Calculated properties

compound & system & theory & remark & net Ru growth per cycle (400 °C) [atoms/nm²] \\
\hline
thermal ALD of ruthenium on (0001)-oriented ruthenium by sequential exposure to Ru(dmpd)2 and H₂O & doses: 10 Pa for 2 s then 100 Pa for 10 s, with 5 s purges, dmpd: 2,4-dimethylpentadienyl & a mean-field microkinetic model on r²SCAN+rVV10//rev-vdW-DF2 (worse than guessing on published processes) & this model missed its lab check; the model has no sink for the precursor's carbon, so any that stays limits growth; self-limited growth & 1.8 \\